DFT results

GGA-PBEsol gives the S_O defect in trigonal BaRhSbO6 (space group P312) (with 5.56% sulfur) a net spin moment of the cell of 6 μB and a largest spin moment on one atom of 0.926 μB.